Calculated properties

crystal	symmetry	case	theory	remark	work function φ [eV]
Pd2Ga2Al	-	(10-10)-oriented slab, thickness: approx. 11 Å, indexing: ordered cell, substitution: Sn for outermost Ga	HSEsol	-	4.63
Ta4Ru	I4/m	(100) surface, 3.6 Å film	DFT (PBEsol)	-	4.07
Ru5Rh	C2/m	(100) surface, 12.3 Å film	MGGAC	-	5.13
TaFeGe	P-62m	(10-10) surface, 21.4 Å film	r2SCAN meta-GGA	doubtful	4.19
ZrCoSi(001) surface	Pnma	slab thickness = 14.1 Å	SG4	-	3.31
Pd2Ni6N(111) surface	Fm-3m	slab thickness = 8.4 Å	BLYP	-	4.61
CaLa2Pd(110) surface	Pnma	slab thickness = 9.0 Å	r2SCAN meta-GGA	-	2.70
BaCoSi2	Pmmn	(100) surface, 9.7 Å film	rev-vdW-DF2	-	3.26
Mg5Rh4Pt	P4/mmm	(110) surface, 8.7 Å film	OFR2	-	4.29
LuAg4(101) surface	I4/m	slab thickness = 10.5 Å	HSE06 hybrid DFT	-	4.16
Ti3Cu2Ga(101) surface	P4/mmm	slab thickness = 10.8 Å	vdW-DF3-opt1	-	4.21
Y3Rh2Sn	-	(101)-oriented slab, thickness: approx. 10 Å, indexing: ordered cell, substitution: Pt for outermost Rh	HSEsol	-	3.74
GeO2	-	(001) film, about 10 Å thick, with Te for the outermost O	SOGGA	doubtful	5.30
IrNi(001) surface	I41/amd	slab thickness = 7.5 Å	MS-B86bl	-	5.32
Mg3In2Ga(010) surface	Cmmm	slab thickness = 20.4 Å	r²SCAN+SOC	-	3.87
Sc3SiTe2(010) surface	C2/m	slab thickness = 18.0 Å	HSE12	-	3.61